Computed values

| Compound | Space group | System | Method | Remark | Result | lab value |
|---|---|---|---|---|---|---|
| InGa2P3 | P3m1, trigonal | - | GLLB-SC | - | directional harmonic mean hole mass ⟨1/mh*⟩⁻¹ 0.251 m0 | - |
| BiSbSeTe2 | - | atomically thin sheet, uniaxially strained in-plane by +1.6%, normal to a shortest lattice vector | GGA-PBEsol | - | electron effective mass 0.09 m0 | - |
| Sb2SeTe2 | - | sheet, +2.4% biaxial strain in its plane | r²SCAN | - | directional harmonic mean hole mass ⟨1/mh*⟩⁻¹ 0.472 m0; elastic strain energy 9.417 meV atom⁻¹; average in-plane stress (tensile positive) 1.948 N/m | - |
| Fe2PtNi9 | P4/mmm, tetragonal | (100) in-plane biaxial strain of +4.5% | EAM (force field) | - | elastic strain energy 16.59 meV atom⁻¹; mean in-plane normal stress in the tension-positive convention 4.062 GPa | - |
| In3B5N8 | P3m1 | - | r2SCAN+D3(BJ) | - | density of states N(E) averaged over approximately EF ± 0.4 eV 0.240 states/eV per atom | - |
| MgPb2O3 | P4mm, tetragonal | - | rev-vdW-DF2 | - | atomic volume 18.3 Å3/atom | - |
| Li2ScAsS4 | C2/m, monoclinic | - | MACE-MPA-0 (machine-learned potential) | - | Voigt–Reuss–Hill shear modulus 35.39 GPa; E_Hill 88.27 GPa; Poisson's ratio νH in the Hill approximation 0.247; longitudinal wave speed cL in a polycrystal 5.927 km s⁻¹; speed of sound (shear waves, polycrystal) 3.435 km s⁻¹; Debye temperature ΘD from the average sound velocity 432.1 K | - |
| Ba2ZrTiO6 | P4mm, tetragonal | - | GGA-PBEsol | - | a 5.730 Å; c-axis lattice parameter 4.168 Å; ρ 6.185 g/cm3; average nearest-neighbor distance ⟨dNN⟩ 2.130 Å | - |
| BaSrV2O6 | P4/mmm, tetragonal | - | GGA-PBEsol | - | a 3.869 Å; c-axis lattice parameter 7.710 Å; ρ 6.083 g/cm3; average nearest-neighbor distance ⟨dNN⟩ 2.077 Å | - |
| Ga2AlInSb4 | Pmm2, orthorhombic | +3% [010] uniaxial strain | PET-OMat-S (machine-learned potential) | - | elastic strain energy 5.370 meV atom⁻¹; σ_uniaxial (tensile > 0) 1.782 GPa | - |
| Ru2Co3AgAl6 | P-3m1, trigonal | - | GGA-PBE | - | a 4.191 Å; c-axis lattice parameter 10.32 Å; ρ 6.861 g/cm3; average nearest-neighbor distance ⟨dNN⟩ 2.509 Å | - |
| dhcp aluminum | - | (0001)-plane biaxial strain: +3%, cell clamped out of plane | revPBE | without LO-TO splitting | maximum zone-center phonon frequency (no LO-TO splitting) 299 1/cm | - |
| HfSTe | - | atomically thin sheet, both in-plane lattice constants changed by +0.75% | GGA-PBEsol | - | electron affinity χ 5.32 eV | - |
| WNb2 | P-3m1, trigonal | - | PET-OMat-S (machine-learned potential) | - | atomic volume 17.5 Å3/atom | - |
| RuCoPd2Si8 | P4mm, tetragonal | (001)-plane biaxial strain: +3%, cell clamped out of plane | GGA-PBEsol | - | average nearest-neighbor distance ⟨dNN⟩ 2.432 Å; shortest Si–X distance (X in the first shell) 2.329 Å; longest center-to-vertex distance in the Si coordination polyhedron 2.924 Å | - |
| Ag2In2Bi | Cm, monoclinic | - | AM05 | - | theoretical band gap 0.00 eV | - |
| NbCr2MoN4 | Pmm2, orthorhombic | - | SevenNet-0 (machine-learned potential) | - | atomic volume 9.7 Å3/atom | - |
| InGaAlP3 | P3m1 | - | GFN1-xTB (tight binding) | - | second-order elastic constant C44 28.69 GPa | - |
| Ti4C3Si MAX phase | - | - | r²SCAN | - | ρ 4.592 g/cm3; average nearest-neighbor distance ⟨dNN⟩ 2.182 Å; a 3.072 Å; c-axis lattice parameter 22.61 Å; Ti-site bond distance averaged over the first neighbor shell 2.147 Å | density = 4.59 g/cm³ (theoretical density from lattice parameters), a = 3.07, c = 22.6 Å |
| Sb4S3Se3 | - | atomically thin sheet, both in-plane lattice constants changed by -1% | DFT-LDA | doubtful | valence band maximum below the vacuum level 5.51 eV | - |
| FeCoNi2 | Pmma, orthorhombic | (001) in-plane biaxial strain of -1.6% | GGA-PBE | - | magnetization M 1.35 μB/atom | - |
| Ba2TiSnO6 | P4/mmm, tetragonal | +4.5% [110] uniaxial strain | LAK | doubtful | directional harmonic mean hole mass ⟨1/mh*⟩⁻¹ 1.220 m0 | - |
| SrZn2Ge2 | I4/mmm, tetragonal | (001) in-plane biaxial strain of -2% | GGA-PBE | - | atomic volume 20.6 Å3/atom | - |
| In2Ga4P5As | Cm, monoclinic | -3.6% [100] uniaxial strain | GGA-PBEsol | - | atomic volume 21.8 Å3/atom | - |